amorphous HfO₂ with 6.7 OH/nm², reaction [C4H9S]* + Ru(tmm)(CO)3 → [C4H9S]Ru(tmm)(CO)2* + CO (Ru(tmm)(CO)3 = tricarbonyl(trimethylenemethane)ruthenium) at a full inhibitor layer of butanethiol (bound by BuSH + OH* → C4H9S* + H2O; 3.3 per nm²), A = 1.19 nm² per cell by r²SCAN+rVV10 (remark: an unconfirmed saddle; one patch of a glass that a learned potential made) -> atoms-in-molecules (AIM) charge of the reacting S atom at the transition state -0.59 e, atoms-in-molecules (AIM) charge of the reacting Ru atom at the transition state 0.86 e, atoms-in-molecules (AIM) charge of the reacting C atom at the transition state 1.09 e